First-principles data

Within r²SCAN+rVV10, Ru(EtCp)2 adsorbed on bare W(110) (molecular adsorbate, areal density 0.88 nm⁻²) (remark: partly dissociated, with a bond stretched by over 18%) is found to have a surface distortion energy of 0.47 eV, a distortion energy of the adsorbate, E_dist,ads of 7.62 eV, an interaction energy between the distorted adsorbate and distorted surface of -11.77 eV and a non-local van der Waals contribution to the adsorption energy of -1.38 eV.
Zr(OEt)4 adsorbed on bare Cu(111) (molecular adsorbate, areal density 0.67 nm⁻²) was studied in rev-vdW-DF2, where its shortest Zr_ads–Cu_surf bond distance equals 2.98 Å.
MoBr4 (g) + 2 CH3OH (g) = Mo (s) + 2 HCHO (g) + 4 HBr (g) was studied in optB88-vdW//rev-vdW-DF2 (remark: this method missed its lab check, putting depositions too far uphill), where its ΔEel for the reaction equals 3.39 eV, its reaction free energy at 200 °C with each gas at 1 bar equals 1.03 eV, its reaction free energy at 300 °C with each gas at 1 bar equals 0.66 eV and its reaction free energy at 400 °C with each gas at 1 bar equals 0.29 eV.
the reaction H2O* → OH* + H* on Si-terminated CoSi2(111) precovered with 5.4 SiCl per nm² (supercell area of 1.12 nm²) was studied in harmonic transition-state theory on optB88-vdW//rev-vdW-DF2 (remark: the same calculation in rev-vdW-DF2 missed its lab check on clean surfaces' barriers), where its log10 of the forward rate coefficient in s⁻¹ at 200 °C equals 10.0, its log10 of the forward rate coefficient in s⁻¹ at 300 °C equals 10.5, its log10 of the forward rate coefficient in s⁻¹ at 400 °C equals 10.8 and its log10 of the reverse rate coefficient in s⁻¹ per surface site at 300 °C, for unit coverages of the reacting species equals 4.9.
Within r²SCAN+rVV10, an anatase cell of 16 TiO2 units in which magnesium replaces 1 of the titanium atoms and 1 oxygen atom is missing (min-energy config. found, stress = 0, SG Pm) (remark: not checked against measurements) is found to have a calculated energy gap of 2.7 eV.
Within B2GP-PLYP-D3(BJ)//ωB97X-D3(BJ), the gas-phase dissociative ionization e⁻ + ZrCpMe3 → ZrCpMe2 + CH3⁺ + 2 e⁻ (remark: not checked against measurements) is found to have an Eth (thermochemical, 0 K) of 12.85 eV.
a single Ru adatom on Co(0001) with Pb in a quarter of its top layer was studied in transition-state theory on RPBE (remark: not checked against measurements; the adatom is metastable, as it's lower once it enters or rearranges the surface; the added element's arrangement is assumed; the prefactor is assumed, and may be tenfold off), where its exchange frequency per pathway with a surface atom at 25 °C equals 1.6e-06 s⁻¹, its exchange frequency per pathway with a surface atom at 100 °C equals 0.0072 s⁻¹, its exchange frequency per pathway with a surface atom at 250 °C equals 100 s⁻¹ and its exchange frequency per pathway with a surface atom at 400 °C equals 21000 s⁻¹.
Within ωB97M(2)//PBE0-D3(BJ), the gas-phase reaction SnH3(CF3) → SnH2 + CHF3 (remark: not checked against measurements) is found to have a reaction enthalpy ΔHr at T = 298 K of 40.3 kJ mol⁻¹.
gaseous Ir(MeCp)(C2H4)2⁻ (doublet, anion of: bis(ethylene)(methylcyclopentadienyl)iridium) was studied in ωB97X-D3(BJ) (remark: the ion is at best metastable), where its Hirshfeld atomic charge of Ir equals 0.16 e, its sum of Hirshfeld atomic charges over the MeCp ligand equals -0.47 e, its Hirshfeld charge on each ethylene ligand equals -0.35 e, its Hirshfeld spin population on the Ir atom equals 0.51, its net spin on the CH₃C₅H₄ ligand in the Hirshfeld scheme equals 0.29 and its Hirshfeld spin population on each ethylene ligand equals 0.10.
Within a collision-limit estimate on CCSD(T)//PBE0-D3(BJ), the gas-phase reaction BiCl2(NCO) → BiCl2 + NCO (remark: not checked against measurements) is found to have a log10 of an upper bound on the high-pressure rate constant in s⁻¹ at 200 °C of -13.3, a log10 of an upper bound on the high-pressure rate constant in s⁻¹ at 300 °C of -7.8 and a log10 of an upper bound on the high-pressure rate constant in s⁻¹ at 400 °C of -3.9.
Within optB88-vdW//r²SCAN+rVV10, the reaction O-[C3H9Si]* + Hf(NMe2)4 → O-Hf(NMe2)3* + [C3H9Si]NMe2 (Hf(NMe2)4 = tetrakis(dimethylamido)hafnium) at a full inhibitor layer of hexamethyldisilazane (bound by SiMe3(NHSiMe3) + H* → SiC3H9* + SiC3H11N; 2.5 per nm²), less one molecule per cell, on amorphous HfO2 with 6.7 OH/nm² (surface cell area 1.19 nm²) (remark: not checked against measurements; one patch of a glass that a learned potential made; other bonds change too) is found to have a reaction energy from the separated reactants to the adsorbed products of -1.92 eV and a reaction energy from the separated reactants to the separated products of -0.66 eV.
One H atom captured by the Ta monovacancy in tantalum hemicarbide (Ta2C) in #164 (hydrogen uptake from gaseous H2 at a site bordered by 3 Ta, counting the cost of creating the vacancy by moving one Ta to its elemental phase) was studied in r2SCAN (remark: not checked against measurements), where its energy of solution ΔE_sol (ZPE not included) equals 4.31 eV and its ZPE-corrected solution energy equals 4.37 eV.
fluorinated bixbyite In2O3(111), with 3.4 bridging F per nm², after adsorbing 3.4 HF per nm² (1.78 nm² cell) was studied in r²SCAN+rVV10 (remark: a rebuilt layer, which a real surface needn't reach), where its mean Bader charge before modification of surface In bonded to 1 F of the added atoms equals 1.95 e, its mean net atomic charge (Bader) after modification, surface In with 1 added F neighbours equals 2.00 e, its average bond length d_avg of unbroken back bonds to F and O (pre-modification, surface In that bonds to 1 added F) equals 2.194 Å and its post-modification mean length of intact back-bonds to F and O at surface In sites with 1 added F equals 2.206 Å.
the aqueous oxidation of the Si-Si bond of SiH2(OH)-SiH2CH3 (a cluster model of carbon-doped silicon) by peracetic acid (3 extra explicit H2O, [etchant] = 1 M, multistep oxidation pathway) was studied in PBE0-D3(BJ)/SMD//B3LYP-D4 (remark: this method missed its lab check; the change with temperature is unreliable), where its log10 of the per-bond transition state theory rate in s⁻¹ at 80 °C in 1 M etchant equals 1.0.
Within r²SCAN ΔSCF, Si on Ge's site next to interstitial F in diamond-cubic Ge in Fd-3m (at the measured lattice, charge +1, atom: F with 1 Si at 1.69 Å and 1 Ge at 1.99 Å, part of the defect) (remark: such values missed their lab check, which had only other elements; one k-point can split like atoms by about 0.3 eV) is found to have a F 1s core-level shift with respect to the fluorine interstitial in the -1 charge state of 4.85 eV, a F 1s initial-state CLS vs. F_i (q = -1) of 4.12 eV and a final-state contribution to the F 1s core-level shift relative to interstitial F in charge state -1 of 0.73 eV.
Within scalar-relativistic r²SCAN, a pair of neutral Fe and Cs atoms in vacuum (lowest potential curve found, separated-atom asymptote set to zero) (remark: not checked against measurements) is found to have an interatomic potential at 2.2 Å of 0.493 eV, an interatomic potential at 2.4 Å of -0.216 eV and an interatomic potential at 2.6 Å of -0.618 eV.
Within CCSD(T)//ωB97X-D3(BJ), the gas-phase dissociative electron attachment e⁻ + AsHPh → AsPh + H⁻ (remark: not checked against measurements) is found to have an Eth (thermochemical, 0 K) of 2.17 eV.
Within r²SCAN+rVV10, monoclinic (P21/c) HfO2 with La on 3.12% of the cation sites and Ta on 3.12% of the cation sites (stress-free, one quasi-random Hf30LaTaO64 cell) (remark: not checked against measurements) is found to have a VRH bulk modulus of 178 GPa and a G_VRH of 101 GPa.
Within PBEsol, the P_i defect in 4H-silicon carbide in #186 (lowest-energy structure on the migration pathway) (remark: a rival form or path lies close; not checked against measurements) is found to have an algebraically smallest eigenvalue of Pij, the elastic dipole tensor, in the +3 charge state with EF at the valence-band edge (positive if the crystal expands) of 25.1 eV, an elastic dipole tensor, middle principal component, q = +3, EF at VBM, positive if the defect expands the lattice of 32.3 eV and a largest principal value of the elastic dipole tensor in charge state +3 with the Fermi level at the VBM (positive for lattice expansion) of 42.5 eV.
Within optB88-vdW//rev-vdW-DF2, an adlayer of C6H6 on Ru(10-15) (1.35 nm² cell) (remark: not checked against measurements) is found to have a mean adsorption energy (per adsorbate, negative for favorable adsorption) at a surface density of 0.7 nm⁻² of -2.37 eV, a mean adsorption energy (per adsorbate, negative for favorable adsorption) at a surface density of 1.5 nm⁻² of -2.34 eV, a mean adsorption energy (per adsorbate, negative for favorable adsorption) at a surface density of 2.2 nm⁻² of -2.10 eV and a mean adsorption energy (per adsorbate, negative for favorable adsorption) at a surface density of 3.0 nm⁻² of -1.94 eV.
pseudomorphic Al on Re(0001) was studied in RPBE (remark: the same calculation in r2SCAN+rVV10 missed its lab check on wetting), where its wetting energy per atom for monolayer 1 (relative to unstrained bulk metal, negative if wetting is favorable) equals -0.83 eV, its ΔE per atom for adding monolayer 2 from unstrained bulk metal equals -0.13 eV, its ΔE per atom for adding monolayer 3 from unstrained bulk metal equals 0.07 eV, its surface energy change Δγ at 1 ML, with the film metal referenced to its bulk equals -1.97 J/m^2, its adsorption energy per atom of the first monolayer, free-atom reference (positive = exothermic) equals 3.98 eV and its ΔE_bury per atom (first ML beneath one substrate layer) equals 0.74 eV.
The (110) surface plane of zinc selenide (ZnSe) in #216 (slab thickness 18.0 Å, 1×1 surface unit cell, geometry optimized, interplanar distance at the cut 2.00 Å, mixed Zn/Se termination on both faces, Se at depth 2.19 Å from the uppermost atom) was studied in r2SCAN, where its outward relaxation relative to the bulk-terminated position equals -0.02 Å, its lateral displacement relative to the bulk-terminated position equals 0.01 Å, its Bader effective charge Q equals -0.81 e and its d_min(Se-Zn) equals 2.396 Å.
the elementary step cyclo[CH2CH2CH2CH2CH2CH2CHCH]* → cyclo[CH2CH2CH2CHCH2CH2CHCH]* + H* on the Ir(211) surface was studied in rev-vdW-DF2 (remark: not checked against measurements), where its reaction energy for separately adsorbed reactants and products equals -0.34 eV.
Within transition-state theory on HSE06-D3(BJ)//r²SCAN+rVV10, the reaction N-Hf(NMe2)3* + NH3 → N-Hf(NH2)(NMe2)2* + HNMe2 (co-reactant's ligand exchange; following N-H* + Hf(NMe2)4 → N-Hf(NMe2)3* + HNMe2; the grafted Hf is bonded to one NH and one NH2 of the surface) on β-Si3N4(0001) with 6.0 NH2 and 6.0 NH per nm² (1.50 nm² cell) (remark: r2SCAN+rVV10 missed its lab check on barriers) is found to have a log k (base 10, s⁻¹) referenced to the adsorbed state, T = 300 °C of 6.0 and a log k (base 10, s⁻¹) referenced to the adsorbed state, T = 400 °C of 7.0.